Calculated properties

## amorphous Al2O3 on an amorphous SiO2 substrate, Al atom (bonded to 5 O at 1.81 to 2.01 Å; 4.0 Å from the defect's centre; at the interface) at an O vacancy with added 2 H (charge +4; 1.4 Å into the amorphous Al2O3 from the interface) in a stack
HSE06 results
remark: one small model of the interface; includes a wider rearrangement of the stack; an unsure alignment; the passivant doesn't stay bonded at the defect
ground-state intrinsic atomic orbital charge q_IAO of Al: 1.36 e